Computed values

We ran DFT (r2SCAN) on hexagonal Ti6ZnSn (No. 187) and found that its energy of formation is -0.21 eV/atom.

We ran r2SCAN+rVV10 on orthorhombic BiInSe3 (No. 62) and found that its energy of formation is -0.56 eV/atom.

When cubic Mg3Ga (No. 221) is calculated with DFT (r2SCAN), the energy of formation is -0.08 eV/atom.

We ran r2SCAN+rVV10 on orthorhombic Cs2LiGaP2 (No. 72) and found that its energy of formation is -0.68 eV/atom.

We ran r2SCAN+rVV10 on Sc4Al2N (I4/mmm) and found that its energy of formation is -0.80 eV/atom.

We ran r2SCANh on orthorhombic barium metaniobate (No. 51) and found that its energy of formation is -3.10 eV/atom.

When Cu2HgGeTe2S2 (C2) is calculated with r2SCAN+rVV10, the energy of formation is -0.23 eV/atom.

We ran DFT (r2SCAN) on VFeCoSi (F-43m) and found that its energy of formation is -0.42 eV/atom.

We ran r2SCAN+rVV10 on NiRhSb6 (C2/m) and found that its energy of formation is -0.27 eV/atom.

We ran DFT (r2SCAN) on Ca7NbSi2N9 (P-1) and found that its energy of formation is -1.33 eV/atom.

We ran hybrid DFT (HSE06) on MnZrO3 (R-3) and found that its energy of formation is -2.88 eV/atom.

When CsBiSiS4 (P21/c) is calculated with r2SCAN+rVV10, the energy of formation is -0.97 eV/atom.

When YTh31 (Pm-3m) is calculated with DFT (r2SCAN), the energy of formation is 0.01 eV/atom.

When monoclinic DySCl (No. 14) is calculated with r2SCAN+rVV10, the energy of formation is -2.56 eV/atom.

When orthorhombic Hf3ZnN (No. 63) is calculated with DFT (r2SCAN), the energy of formation is -0.98 eV/atom.

When Ca3PdV4(PO4)8 (C2/m) is calculated with r2SCAN+U, the energy of formation is -2.60 eV/atom.

When monoclinic InOsO4 (No. 13) is calculated with DFT (r2SCAN), the energy of formation is -1.38 eV/atom.

We ran r2SCAN+rVV10 on orthorhombic calcium scandate (No. 62) and found that its energy of formation is -3.76 eV/atom.

We ran DFT (r2SCAN) on triclinic Ti7Ta8VC16 (No. 2) and found that its energy of formation is -0.85 eV/atom.

We ran HSE06+D3 on orthorhombic Cd4TeS3 (No. 25) and found that its energy of formation is -0.65 eV/atom.

When tetragonal Ta2Be (No. 140) is calculated with r2SCAN+rVV10, the energy of formation is -0.18 eV/atom.

We ran r2SCAN+rVV10 on Ag2ZnSiTe4 (I-42m) and found that its energy of formation is -0.16 eV/atom.

We ran r2SCAN+rVV10 on tetragonal AgAlSnTe4 (No. 82) and found that its energy of formation is -0.30 eV/atom.

We ran DFT (r2SCAN) on tetragonal RuZn3 (No. 139) and found that its energy of formation is -0.17 eV/atom.